Calculated properties

Within DFT (r2SCAN), Mg on C's site next to S on C's site in C (Fd-3m) is found to have a metastable acceptor ionization energy (0/−) of 4.57 eV and a metastable trap level E$_t$ − E$_v$ (−/2−) of 4.70 eV.

Within hybrid DFT (HSE06), the (Sb$_{\mathrm{Ge}}$ + V$_{\mathrm{Ge}}$) complex in argutite (GeO$_2$) is found to have a metastable trap level E$_t$ − E$_v$ (−/2−) of 1.37 eV and a metastable trap depth E$_c$ − E$_t$ (−/2−) of 2.37 eV.

Within hybrid DFT (HSE06), the (Al$_{\mathrm{Si}}$ + F$_{\mathrm{i}}$) complex in 4H-SiC is found to have a metastable acceptor ionization energy (0/−) of 2.19 eV, a metastable trap depth E$_c$ − E$_t$ (0/−) of 0.95 eV, a metastable trap level E$_t$ − E$_v$ (−/2−) of 1.09 eV and a metastable trap depth E$_c$ − E$_t$ (−/2−) of 2.05 eV.

Within DFT (r2SCAN), the (P$_{\mathrm{Te}}$ + H$_{\mathrm{i}}$) complex in ZnTe is found to have a metastable trap level E$_t$ − E$_v$ (−/2−) of 0.92 eV.